First-principles data

compound & space group & method & remark & result \\
\hline
orthorhombic TaNi & Pmma & hybrid DFT (HSE06) & - & volume 14.0 Å³ per atom \\
monoclinic ZrPt$_2$S$_6$ & C2/m & HSE06+D3 & - & lattice constant a 13.39 Å; lattice constant b 3.566 Å; lattice constant c 7.967 Å; density 6.118 g/cm³; mean distance to the nearest neighbour 2.398 Å; β of the conventional cell 106.0 ° \\
Pb2CdSSe2 & I4mm & PET-MAD-S 1.6 (machine-learned potential) & without LO-TO splitting & highest zone-center phonon 198 cm⁻¹ \\
orthorhombic ytterbium(II) iodide & Pnnm & hybrid DFT (HSE06) & - & median energy of the optical transitions 7.905 eV \\